{"formula": "reaction H2O* + O* → 2 OH* on Ru(0001) precovered with 9.8 CO per nm²", "case": "surface cell area 1.02 nm²", "xc": "rev-vdW-DF2", "d(O–H) at the transition state for the bond being cleaved [Å]": 1.42, "forming H-O bond distance at the TS [Å]": 1.09, "modulus of the imaginary harmonic frequency of the transition structure on a rigid slab [cm⁻¹]": 196, "net atomic Bader charges summed over the adsorbate in the transition state [e]": -0.82, "E_ZPE(TS) − E_ZPE(IS) [eV]": -0.10}
{"formula": "dissociation of adsorbed HCOOH into adsorbed HCOO and H on Mo(321)", "xc": "rev-vdW-DF2", "d(O–H) at the transition state for the bond being cleaved [Å]": 1.28, "modulus of the imaginary harmonic frequency of the transition structure on a rigid slab [cm⁻¹]": 1369, "net atomic Bader charges summed over the adsorbate in the transition state [e]": -1.26, "E_ZPE(TS) − E_ZPE(IS) [eV]": -0.21}